{"formula": "cubic Ag", "sg": "Fm-3m", "case": "free-standing 4.98 nm thick (111) film, 21 atomic layers, 300 K, current along [10-1]", "xc": "PBEsol + non-self-consistent spin-orbit coupling on rescaled r²SCAN geometries", "remark": "not checked against measurements", "ballistic conductance per width [G₀/nm]": 57.7, "ballistic conductance per cross-sectional area [×10¹⁵ S/m²]": 0.910, "ratio to the bulk's ballistic conductance per area": 0.983, "ratio to the bulk's conductivity (at the same constant relaxation time)": 0.936}